Computed values

monoclinic HfO2 in P2_1/c, C_O-H_i pair, O site type: 3 × Hf at mean 2.08 Å, spin polarization 0 μB at q = +3 and 1 μB at q = +2, metastable minimum used for q = +2 by HSE06 + one-dimensional multiphonon theory (remark: it has rearranged away from the named sites; one charge is never the lowest (negative U); from an extrapolated curve; near or past the s-wave limit, so it only shows fast capture; such values missed their lab check badly, and real capture can be far faster) => electron trapping cross-section at room temperature, direct multiphonon mechanism, trap charge +3 before capture 3.6e-13 cm², electron trapping cross-section at 150 K, direct multiphonon mechanism, trap charge +3 before capture 7.7e-13 cm², electron trapping cross-section at 450 K, direct multiphonon mechanism, trap charge +3 before capture 2.2e-13 cm², electron capture coefficient Cn at room temperature by direct multiphonon capture, initial charge state +3 3.4e-06 cm³/s, Ea of the electron capture cross section around 300 K, defect initially in charge state +3 -0.03 eV